CuAl2SiN4 (P-6m2), Ag substituting for Cu, 1 in 4; DFT-PBEsol; DOS near E_F (about ±0.4 eV): 0.157 states/eV per atom
In3NAs2 (Imm2); DFT-PBEsol; atomic volume: 23.2 Å^3/atom
trigonal ordered NbS0.75Se1.25 (P3m1, #156), point defect As_Se (site 5 of 5), 1 in every 15 substituted; PET-OMAD-S (machine-learned potential) (remark: doubtful: it includes the strain energy of another functional's geometry); energy of substitution: 1.45 eV
trigonal AlRhCo (P3m1, #156); AM05; net magnetization: 0.33 μB/atom